Simulation summary

At the HISS level, a Ga(In)[0] center (site 2 of 2) in scandium indium gallium nitride Sc3In3Ga2N8 (C2/m, monoclinic) (48-atom cell) shows a theoretical largest spacing between adjacent energy levels near the Fermi level of 3.055 eV and a theoretical electronic gap between occupied and empty levels of 3.055 eV.
At the hybrid DFT (HSE06) level, Se substituting for Bi in La3Cu3Bi4 (I-43d) (1 in 16) shows a theoretical largest spacing between adjacent energy levels near the Fermi level of 0.531 eV and a theoretical electronic gap between occupied and empty levels of 0.000 eV.
At the DFT (r2SCAN) level, an As(Te) center in Ag2In2Se3Te (C2, monoclinic) (1 in 4) shows a theoretical largest spacing between adjacent energy levels near the Fermi level of 0.358 eV and a theoretical electronic gap between occupied and empty levels of 0.000 eV.
According to hybrid DFT (HSE06), a Vac(Br)[0] center in cesium strontium bromide CsSrBr3 (R-3, rhombohedral) (30-atom cell) has a theoretical largest spacing between adjacent energy levels near the Fermi level of 4.088 eV, a theoretical electronic gap between occupied and empty levels of 0.623 eV, a cell spin magnetic moment of 1 μ_B and a max. atomic spin moment m_s of 0.039 μ_B.